First-principles data

With SevenNet-0 (machine-learned potential), we obtain for ordered SrHf$_{0.5}$Ti$_{0.5}$O$_{3}$ [Amm2] ((001)-plane biaxial strain: +2%) an E$_{strained}$ − E$_{unstrained}$ of 9.595 meV per atom and a mean in-plane stress (negative in compression) of 5.575 GPa.

Calculations on V$_{6}$AsN$_{2}$ [P312] (at the lattice parameters of V$_{6}$PN$_{2}$) with LDA yield an average distance from each atom to its closest neighbor of 1.990 Å and a mean As-site bond distance (CN = 6) of 2.269 Å.